Computed values

compound & system & functional & remark & result \\
\hline
cubic-derived (Fm-3m) ZrO2 (100) film with 6 layers of metal ions and vacuum on both sides & adsorbate density 1 H2O/26 Å² on each face & HSE06 on r²SCAN+rVV10 geometries & not checked against measurements; the film left that phase as it relaxed, and what it became depends on the search; sensitive to the arrangement of H; the k-mesh can miss a band edge & ionisation energy (mean of both faces) 7.57 eV; electron affinity (mean of both faces) 2.20 eV; computed band gap (counting any surface states) 5.38 eV \\
free-standing (211) slab of antipolar orthorhombic (Pbca) Hf0.5Zr0.5O2 with 5 cation layers & planes indexed in a 10.0 × 5.2 × 5.1 Å lattice, alternating hafnium and zirconium planes, 2 F replacing oxygen at each of 4 site(s) per 90 Å² per face & r²SCAN+rVV10 & the same calculation in HSE06 missed its lab check; the k-mesh can miss a band edge & ionisation energy (from the bulk band edge, face with the higher vacuum level) 8.34 eV; ionisation energy (from the bulk band edge, face with the lower vacuum level) 8.27 eV \\